Task: estimate the PBE result for hexagonal LuIr₃B₂ in P6/mmm.
Answer: formation energy -0.7 eV/atom

Task: estimate the r²SCAN+rVV10 result for tetragonal NbI₅ in I4.
Answer: formation energy -0.5 eV/atom
In the lab, NbI5 (phase not stated) shows a formation enthalpy of -270.47 kJ/mol (298 K).